First-principles data

Q: What does dielectric-dependent PBE0 give for amorphous La0.6Dy0.4O1.5/4H-SiC (remark: a learned potential made the glass; 4f levels left out)?
A: The calculated band gap of the dielectric is 5.270 eV.

Q: What does r2SCAN+rVV10 give for Mg(10-10) grown on TiO2(101) [I41/amd] (remark: this method failed a lab check: work of separation)?
A: The work of separation W_sep is 1.42 J m-2.

Task: estimate the r2SCAN+rVV10 result for CuZn(110) on an AlF3(11−20) (rhombohedral trifluoride structure) substrate.
Answer: equilibrium interfacial distance d_0 2.70 Å

Task: estimate the r2SCAN+rVV10 with HSE06 band edges result for the SrCaGe(101)/SiSe2(100) heterointerface.
Answer: valence band offset ΔE_v (positive if lower in SiSe2) 2.15 eV and conduction band offset ΔE_c (positive if lower in SiSe2) 0.35 eV